Computed values

Calculations on the Ta3Pt/a-Al2O3 interface with DFT-r2SCAN (remark: a learned potential made the glass; this method failed a lab check: effective work function on HfO₂) yield an effective work function of 3.986 eV.

With DFT-r2SCAN, we obtain for the ReRu/a-HfO2 interface (remark: a learned potential made the glass; this method failed a lab check: effective work function on HfO₂) an effective work function of 4.348 eV.

With DFT-r2SCAN, we obtain for crystalline AgMo on amorphous HfO2 with 4.5 O/nm² between them (remark: a learned potential made the glass; this method failed its lab check) an effective work function of 4.508 eV.

With DFT-r2SCAN, we obtain for the crystalline Zr/a-Al2O3 interface, with 2 O/nm² at the interface (remark: a learned potential made the glass; this method failed its lab check) an effective work function of 3.477 eV.

Calculations on Ir3Y on amorphous ZrO2 with DFT-r2SCAN (remark: a learned potential made the glass; this method failed a lab check: effective work function on HfO₂) yield an effective work function of 4.093 eV.

With DFT-r2SCAN, we obtain for AlRu on amorphous ZrO2 (remark: a learned potential made the glass; this method failed a lab check: effective work function on HfO₂) an effective work function of 3.922 eV.

Calculations on the crystalline VC/a-Al2O3 interface, with 4.5 O/nm² at the interface with DFT-r2SCAN (remark: a learned potential made the glass; this method failed its lab check) yield an effective work function of 3.982 eV.

Calculations on the Zr3Ni/a-ZrO2 interface with DFT-r2SCAN (remark: a learned potential made the glass; this method failed a lab check: effective work function on HfO₂) yield an effective work function of 3.675 eV.

Calculations on LaSr on amorphous HfO2 with DFT-r2SCAN (remark: a learned potential made the glass; this method failed a lab check: effective work function on HfO₂) yield an effective work function of 3.229 eV.

Calculations on SbSi3 on amorphous HfO2 with DFT-r2SCAN (remark: a learned potential made the glass; this method failed a lab check: effective work function on HfO₂) yield an effective work function of 3.770 eV.

Calculations on largely disordered CaPt on amorphous Al2O3 with DFT-r2SCAN (remark: a learned potential made the glass; this method failed its lab check) yield an effective work function of 3.257 eV.

Calculations on the Cr3La/a-Al2O3 interface with DFT-r2SCAN (remark: a learned potential made the glass; this method failed a lab check: effective work function on HfO₂) yield an effective work function of 3.351 eV.

With DFT-r2SCAN, we obtain for the crystalline Ag3Ni/a-ZrO2 interface (remark: a learned potential made the glass; this method failed its lab check) an effective work function of 4.200 eV.

With DFT-r2SCAN, we obtain for the crystalline Nb3Be/a-HfO2 interface, with 7 O/nm² at the interface (remark: a learned potential made the glass; this method failed its lab check) an effective work function of 3.817 eV.

Calculations on the largely disordered Al3Ni/a-HfO2 interface, with 2 O/nm² at the interface with DFT-r2SCAN (remark: a learned potential made the glass; this method failed its lab check) yield an effective work function of 3.374 eV.

Calculations on Ir3Ni on amorphous HfSiO4 with DFT-r2SCAN (remark: a learned potential made the glass; this method failed a lab check: effective work function on HfO₂) yield an effective work function of 5.031 eV.

With DFT-r2SCAN, we obtain for the V3Ta/a-HfO2 interface (remark: a learned potential made the glass; this method failed a lab check: effective work function on HfO₂) an effective work function of 3.740 eV.

With DFT-r2SCAN, we obtain for the MgPt/a-HfSiO4 interface (remark: a learned potential made the glass; this method failed a lab check: effective work function on HfO₂) an effective work function of 3.826 eV.

Calculations on the crystalline MoTi/a-ZrO2 interface, with 7 O/nm² at the interface with DFT-r2SCAN (remark: a learned potential made the glass; this method failed its lab check) yield an effective work function of 3.703 eV.

With DFT-r2SCAN, we obtain for the crystalline MoPt/a-Al2O3 interface (remark: a learned potential made the glass; this method failed its lab check) an effective work function of 4.933 eV.

With DFT-r2SCAN, we obtain for the AuSc/a-SiO2 interface (remark: a learned potential made the glass) an effective work function of 3.462 eV, a work function of the parted electrode of 3.130 eV and a unrelaxed work of separation of 2.095 J/m².

Calculations on the largely disordered Ti3Tl/a-ZrO2 interface, with 2 O/nm² at the interface with DFT-r2SCAN (remark: a learned potential made the glass; this method failed its lab check) yield an effective work function of 3.543 eV.

Calculations on the HfPb/a-Al2O3 interface with DFT-r2SCAN (remark: a learned potential made the glass; this method failed a lab check: effective work function on HfO₂) yield an effective work function of 4.114 eV.

With DFT-r2SCAN, we obtain for Co3Fe on amorphous ZrO2 (remark: a learned potential made the glass; this method failed a lab check: effective work function on HfO₂) an effective work function of 4.287 eV.